Calculated properties

r2SCAN run on beta-Si3N4 (P63/m), Zr on Si's site, net spin 1 μB at charge -1 and 0 μB at charge -2 (remark: this method missed its lab check) finished: transition level ε(−1/−2) measured from the VBM = 4.51 eV, transition level ε(−1/−2) measured down from the CBM = 0.48 eV
ωB97X-D3(BJ) run on gaseous GaMe2(OMe), name: methoxodimethylgallium finished: stockholder (Hirshfeld) charge on Ga = 0.56 e, sum of Hirshfeld atomic charges within each CH3 ligand = -0.14 e, net Hirshfeld charge on the methoxide ligand = -0.28 e